Simulation summary

formula	space group	case	theory	remark	result
amorphous CaMgSi2O6	-	reaction Si-O + NH3 → Si-NH2 + H-O of one molecule with one Si-O bond, at one 1.65 Å bond picked for a low product, with the attacked Si bonded to 4 O, and the leaving O to 1 Si and 2 Mg at angles of 113° and 125° to the bond, at the transition state	r2SCAN+rVV10	a learned potential made the glass	imaginary wavenumber with the rest of the glass held still 325 cm-1; distance from the attacked Si to the leaving O 2.44 Å; distance from the attacked Si to the molecule's N 1.82 Å; distance from the molecule's N to the transferred H 1.07 Å; distance from the leaving O to the transferred H 1.53 Å
α-cristobalite SiO2(101) with 4.9 single silanols per nm²	-	Si atom (in C3H9O4Si; bonded to 2 O and C, and to O of the surface) of the adsorbed product of the step O-SiHMe(OEt)* + O3 → O-SiMe(OEt)(OOOH)* (earlier: SiHMe(OEt)2 binds at O-H and loses OEt as EtOH), coverage 0.61 per nm²	r2SCAN+rVV10	the product may have lower forms	shortest bond length Si-O 1.64 Å; longest bond length Si-O 1.68 Å; bond length Si-C 1.83 Å; bond length Si-O (to the surface) 1.61 Å; height above the adsorbate-free surface's top heavy atom 1.2 Å
HCOO on the TMM-covered Ru(101̄5) surface (2.2 TMM nm⁻²)	-	1.35 nm² cell, tmm: trimethylenemethane	rev-vdW-DF2	the layer has a lower arrangement that the search missed; the search may have missed a lower arrangement of the layer	net Bader charge on the adsorbate -0.63 e; highest harmonic wavenumber of the adsorbate 2945 cm-1
a-InGaZnO (In:Ga:Zn = 2:3:1)	-	Ga atom (bonded to 5 O at 1.89 to 2.04 Å), defect-free, melt-quenched sample 8	HSE06 on r2SCAN geometries	such values missed their lab check; a learned potential made the glass; the sign means little, as η is near 1	quadrupole coupling C_Q of ⁷¹Ga -17.0 MHz
Si(001)-(2×1):H surface (termination intact outside the sites involved)	-	band of the bend of SiH bonded to Ge and two Si (2 modes per cell) at the reacting site after the step Si2H6(g) → Si2H5* + H* (at the two atoms of one dimer (bare Si and bare Ge)), 2.4 nm² surface cell	rev-vdW-DF2	not checked against measurements; the product may have lower forms	infrared intensity (per cell, field normal to the surface) 0.7 km/mol
gaseous CoO(OH)	-	name: hydroxooxocobalt	G0W0@ωB97X-D3(BJ)//ωB97X-D3(BJ)	not checked against measurements	binding energy of occupied level 19 (counted from the highest, with levels of like energy grouped) 30.2 eV
(100) face of Si₀.₅Ge₀.₅, 2×1 reconstructed and covered with one hydrogen per dimer atom, after gaining 4.9 HF units per square nanometer	-	recoil ejection of H from the surface, PKA: H with 1 H–Ge bond to the surface, depth from topmost atom: 0.91 Å, E_PKA = 3.967 eV, direction: outward normal, cell: 1.22 nm², temperature: 0 K, one trajectory	r2SCAN molecular dynamics	-	greatest force pulling the H back 2.54 eV/Å; rise of the H at the greatest force 0.97 Å; angle of its flight from the normal (as the H comes clear) 49 degrees; kinetic energy of its lateral motion (as the H comes clear) 0.31 eV; kinetic energy of the slab (as the H comes clear) 0.04 eV; largest displacement in the slab (as the H comes clear) 0.23 Å
AlN(101̄0) passivated with one NH₂ group on every outermost Al and one H atom on every outermost N	-	band of the symmetric N-H stretch of weakly hydrogen-bonded NH2 bonded to Al (2 modes per cell) at the reacting site after the step N-H* + N-Hf(NH2)3* → (N)2Hf(NH2)2* + NH3 (earlier: HfCl4 binds at N-H and loses Cl as HCl, then NH3 replaces the grafted group's Cl with NH2, releasing HCl (three times)), 0.9 nm² surface cell	r2SCAN+rVV10	the product may have lower forms	mean length of the stretching bonds 1.012 Å; Cartesian force constant between the bond's two atoms (along the bond) 41.6 eV/Å²; hydrogen-bond length from H to N 2.43 Å
clean TiN(100)	-	surface Ti atom (bonded to 5 N, and to Ga of the adsorbate; level with the adsorbate-free surface's top heavy atom) beside the adsorbed product of the step GaMe3 → GaMe2* + Me*, coverage 0.86 × 10¹⁴ cm⁻²	r2SCAN+rVV10	the program warned about the relaxation's electronic state; the product may have lower forms	shortest bond length Ti-N 2.04 Å; longest bond length Ti-N 2.23 Å; bond length Ti-Ga (to the adsorbate) 2.60 Å
gallium nitride (GaN)	-	Pd_Ga, charge -1, spin 1, about Cs symmetry, nucleus: N with 3 Ga at 1.91 Å and 1 Pd at 2.14 Å, 2.14 Å from the atom with the most spin	hybrid DFT (HSE06)	-	isotropic ¹⁴N hyperfine coupling a 17.3 MHz; axial ¹⁴N hyperfine coupling b (A∥ = a + 2b) 4.80 MHz; quadrupole coupling eQVzz/h of ¹⁴N 0.29 MHz; field-gradient asymmetry η 0.32; net spin on the atom (in its Voronoi cell) 0.206 electrons; net s spin on the atom (in its PAW sphere) 0.014 electrons
HZO (HfZrO₄)	Pc	Ta_Hf-V_O, polar orthorhombic phase, Hf and Zr in alternate (001) planes, charge 0, spin 1/2, on the O site with 2 Hf and 2 Zr at a mean 2.19 Å, about C1 symmetry, nucleus: Zr with 6 O at 2.07 to 2.36 Å, 3.27 Å from the atom with the most spin	hybrid DFT (HSE06)	not checked against measurements	quadrupole coupling eQVzz/h of ⁹¹Zr -20.2 MHz; field-gradient asymmetry η 0.48
SiH3SiH2 adsorbed on Co/Si-terminated CoSi(100) precovered with 1.3 iPr-amd per nm²	-	1.56 nm² cell, iPr-amd: N,N'-diisopropylacetamidinate	r2SCAN+rVV10//rev-vdW-DF2	the same calculation in rev-vdW-DF2 missed its lab check on clean surfaces; the slab's lower magnetic state isn't used	formation energy (against SiH4(g) and H2(g)) -2.90 eV
reaction Zr(C2H5)CpCl2* → Zr(C2H4)CpCl2* + H* on Al-terminated D023-ZrAl3(110)	-	-	r2SCAN+rVV10//rev-vdW-DF2	this method puts whole depositions too far uphill; a bond is so stretched that an adsorbate may be little more than its pieces	reaction energy (each species adsorbed separately) -0.03 eV
bare (11̄02)-oriented α-Al₂O₃ substrate	-	ordered monolayer of the alcohol C12H26O (R-OH → RO* + H*, R = dodecyl, H* on a surface anion), coverage 4.11 molecules nm⁻², 1 per surface cell	r2SCAN+rVV10 on rev-vdW-DF2 geometries	not checked against measurements	reaction energy per molecule (from the uncoated surface and the gas, negative if favourable) -2.92 eV
clean (0001) surface of hexagonal La₂O₃	-	surface O atom (bonded to 4 La; 1.0 Å below the adsorbate-free surface's top heavy atom) beside reacted acetylacetone (enol) (split into C5H7O2 (on La) and H (on O)), coverage 0.83 × 10¹⁴ cm⁻²	PBEsol ΔSCF on r2SCAN+rVV10 geometries	its lab check passed, but had no case like this; other products may be lower; a little less sure, as it converged slowly	core-level O 1s binding energy (from the vacuum level of the adsorbate-free surface, calibrated to one measured line) 533.29 eV
monoclinic hafnium oxide	P2₁/c	W_Hf-Oᵢ, charge +1, spin 1/2, about C1 symmetry, nucleus: W with 7 O at 1.87 to 2.29 Å, part of the defect, 3.72 Å from the atom with the most spin	hybrid DFT (HSE06)	transition-metal guests' couplings missed their lab check; this charge is never the stable one; the isotropic part lacks core polarization; in a test radical the isotropic part was over 25% off the all-electron value	axial ¹⁸³W hyperfine coupling b (A∥ = a + 2b) -0.11 MHz